First-principles data

1. SiO2 on the {0001} faces of 4H-SiC, mean line of the regular Si atoms inside the amorphous SiO2 in a stack: PBEsol on HSE06 geometries (remark: one small model of the interface; the frozen core made Si's shifts 12% too large in test molecules) RMS deviation of per-atom initial-state Si 2p shifts from their mean 0.21 eV